Calculated properties

Crystal  Space group  Case  Functional  Remark  Shortest Mo–Se bond length, q = -2 [angstrom]  Shortest Mo–Se bond length, q = -3 [angstrom]
cristobalite-like GeSe2  I-42d  interstitial Mo  r2SCAN+rVV10  this charge state isn't settled  2.45  2.49